Simulation summary

Calculations on GePb4Sn (P3m1) with DFT-r2SCAN yield a wavenumber of the lowest-lying optical phonon at the Brillouin zone centre (negative if imaginary) of 19.25 cm⁻¹.
With DFT (LDA), we obtain for AsGaInP (P3m1) (+2.25% uniaxial strain parallel to [0001]) a wavenumber of the lowest-lying optical phonon at the Brillouin zone centre (negative if imaginary) of 56.29 cm⁻¹.